DFT results

According to DFT-r2SCAN, Si: the Si(001) surface with 1 C, 1 O and 1 H added, structure 6879d3 has an energy relative to the initial configuration of -0.38 eV.